formula & case & functional & remark & log10 of the uptake rate on Ru(0001) over that on HfO2 (150 °C) & log10 of the uptake rate on Ru(0001) over that on HfO2 (250 °C) & log10 of the uptake rate on Ru(0001) over that on HfO2 (350 °C) \\
\hline
clean Ru(0001) vs. amorphous HfO2 with 6.7 OH/nm² & initial uptake of HfCl4 with no inhibitor, 10 Pa precursor partial pressure & transition-state theory on r2SCAN+rVV10 (no better than guessing on published processes) & this method missed its lab check on sticking probabilities; first steps on ideal surfaces, not a film's selectivity; one patch of a glass that a learned potential made; this approach missed its lab check on selectivity; uptake on HfO2 may be too high; uptake on Ru(0001) may be too high & 0.0 & 0.0 & 0.0 \\